Simulation summary

Calculations on LiO2Cl (C2/c) with GAM yield a calculated lowest direct bandgap of 2.550 eV.
Calculations on AlNb2Mo2W (Cm, #8) with PBEsol yield a mean atomic volume of 16 Å3/atom.
With HSE06, we obtain for SrMoF6 (P312) (remark: doubtful: two programs disagree under PBEsol) a frequency of the lowest Γ-point optical mode (negative values denote imaginary frequencies) of 61.89 cm^-1.
With PBEsol, we obtain for RbClF2 (R-3m, #166) (same cell size and shape as CsClF2) (remark: without LO-TO splitting) a top zone-centre optical mode of 445 cm^-1.
With DSH, we obtain for Rb2TiCl6 (R-3) (on the lattice of Rb2ZrCl6) a calculated band gap E_g of 5.8 eV.
With PBEsol+D3, we obtain for KNa2ZnH5 (Immm, #71) (-1.5% biaxial strain parallel to (001)) a mean atomic volume of 12 Å3/atom.
With HSE06, we obtain for Sn2Ge3SiN8 (R3m, #160) a calculated lowest direct bandgap of 2.819 eV.
Calculations on HfIr2Ga (I4/mmm, #139) (-1.6% biaxial strain parallel to (001)) with PBEsol yield a N(E) within ~0.2 eV of E_F of 0.274 states/eV per atom, an average band velocity magnitude at E_F of 8.098 10⁵ m/s, a strain energy per atom of 8.020 meV/atom and an average in-plane normal stress (+ tensile, − compressive) of -5.023 GPa.
With PBEsol, we obtain for SrBaNI (P63mc, #186) a directionally averaged long-wavelength refractive index of 2.460.
Calculations on KNaSn2Bi2 (P4mm, #99) with HSE06 yield a N(E) within ~0.2 eV of E_F of 0.378 states/eV per atom.
With PBEsol, we obtain for EuSrSb2As2 (Pm) (remark: doubtful) a spin polarisation of the electronic states near the Fermi level of 65.70 %.
With LDA, we obtain for Sn3Pb2Si3 (Amm2) (at 3 GPa) a N(E) within ~0.2 eV of E_F of 0.126 states/eV per atom.